DFT results

Hf4N (space group Pm-3m), -1.5% uniaxial strain along [001]
functional: r2SCAN
volume per atom: 18.1 Å³ per atom

MgZnTe$_{2}$ (space group P$\bar{4}$m2), -2.25% (001) biaxial strain
functional: PBEsol
volume per atom: 29.9 Å³ per atom